Simulation summary

1. Ti (space group P63/mmc), S trapped at a vacancy, S next to 10 Ti: r2SCAN meta-GGA vibrational energy ħω of S in the fixed host (lowest of three modes) 26 meV, vibrational energy ħω of S in the fixed host (middle of three modes) 29 meV, vibrational energy ħω of S in the fixed host (highest of three modes) 32 meV